Within LDA, neutral Va$_{\mathrm{In}}$ in InYSe$_3$ (#156) (35-atom cell) is found to have a computed gap between filled and empty levels of 0.000 eV.
Within HSE06, neutral Va$_{\mathrm{Mn}}$ in MnYbSb$_2$ (#129) (32-atom cell) (remark: 4f levels left out) is found to have a computed gap between filled and empty levels of 0.000 eV.
Within PBEsol, neutral P$_{\mathrm{N}}$ (site 2 of 2) in Al$_2$Ga$_2$N$_3$P (#35) (32-atom cell) is found to have a computed gap between filled and empty levels of 0.000 eV.
Within HSE06, Bi$_{\mathrm{Mo}}$ in MoWSSe$_3$ (#187) (1 in 6) is found to have a computed gap between filled and empty levels of 0.000 eV.
Sn$_3$Pb$_5$S$_8$ (#25) was studied in r2SCAN, where its computed gap between filled and empty levels equals 0.148 eV.
Au substituting for Mg in MgO (Fm-3m) (1 in 16) was studied in B1WC, where its computed gap between filled and empty levels equals 1.976 eV, its net spin moment of the cell equals 1 μB and its largest spin moment on one atom equals 0.523 μB.
S substituting for P (site 1 of 2) in In3PAs2 (Pm) (1 in 4) was studied in r2SCAN-L, where its computed gap between filled and empty levels equals 0.000 eV.
Within HSE06, CdCu$_2$GeSe$_4$ (#7) is found to have a computed gap between filled and empty levels of 1.034 eV.